Calculations on MnCr4Ir4 in Imm2 with MACE-MPA-0 (machine-learned potential) (remark: not the ground state) yield a bulk modulus of 179 GPa. With PBEsol, we obtain for Li2Ti3NbO8 in P4332 a bulk modulus of 134 GPa. Calculations on scandium nickel borocarbide in I4/mmm with PBEsol+SOC yield a density of states within about 0.4 eV of the Fermi level of 0.444 states/eV per atom. Calculations on CHF3 in P6_3 (at 3 gigapascals) with rVV10 (remark: doubtful) yield a hole mass (harmonic mean over directions) of 6.215 m_e. Calculations on MgZnO2 in P3m1 (-1.5% axial strain in the [11-20] direction) with r²SCAN (remark: doubtful) yield a hole mass (harmonic mean over directions) of 0.894 m_e. Calculations on Pt2Ag5Au5 in Pmmm (-1% axial strain in the [010] direction) with MACE-MPA-0 (machine-learned potential) yield an energy relative to the unstrained cell of 0.308 meV/atom and a uniaxial stress, positive in tension of -0.557 GPa. Calculations on Ti4SnC2Se in P-6m2 with rev-vdW-DF2 yield a density of states within about 0.2 eV of the Fermi level of 0.462 states/eV per atom. Calculations on HfZr2VN4 in C2 (in the ferromagnetic phase) with r²SCAN yield a formation energy of -1.75 eV per atom.